DFT results

* LaFeCoB2 (I-4m2): HSEsol (remark: doubtful: the average over energy may be far from the value at the Fermi level itself, and can even change the other way) density of states within about 0.4 eV of the Fermi energy 0.219 states/eV per atom
* BaSrMg₄ (F4̄3m, no. 216), neutral hydrogen at an interstitial site, 24-atom cell: DFT (LDA) density of states within about 0.4 eV of the Fermi energy 0.753 states/eV per atom
* LaRhAl₁₁ (P1̄, no. 2), neutral aluminum vacancy (next to 9 Al, 2 La and 1 Rh), 26-atom cell: vdW-DF-cx density of states within about 0.4 eV of the Fermi energy 0.413 states/eV per atom
* WAlO₄ (Cmmm, no. 65), tin atom occupying a tungsten lattice site, 1 in 4: DFT-PBEsol density of states within about 0.4 eV of the Fermi energy 0.016 states/eV per atom
* D019 Fe₃Sn, tungsten atom occupying a tin lattice site, 1 in 6: r2SCAN+rVV10 density of states within about 0.4 eV of the Fermi energy 0.653 states/eV per atom, near-EF spin polarization -36.73 %, total spin moment per cell 45.67 μ_B, maximum atom-resolved spin moment 2.751 μ_B
* Nb5Cr4Al (P4/mmm), neutral Al-on-Nb antisite (8-fold site), 40-atom cell: DFT-r2SCAN density of states within about 0.4 eV of the Fermi energy 0.738 states/eV per atom, near-EF spin polarization -32.05 %, total spin moment per cell 10.5 μ_B, maximum atom-resolved spin moment 1.693 μ_B
* Ca2Pt3InGa4 (P-4m2), neutral Pt vacancy (8-fold site), 30-atom cell: DFT-HSE06 density of states within about 0.4 eV of the Fermi energy 0.379 states/eV per atom
* PdPtNi2Ge2 (P4mm), Cu substituting for Pd, 1 in 4: DFT-r2SCAN density of states within about 0.4 eV of the Fermi energy 0.279 states/eV per atom